DFT results

[ωB97X-D3(BJ)] gas-phase formation of RuF4I and HF from RuF5 and HI by protonolysis: Ru-I distance (new bond in the first product) = 2.48 Å, Ru-I Mayer bond order (new bond in the first product) = 1.30, Hirshfeld charge on the Ru in the first product = 0.82 e, H-F distance (new bond in the second product) = 0.93 Å, H-F Mayer bond order (new bond in the second product) = 0.97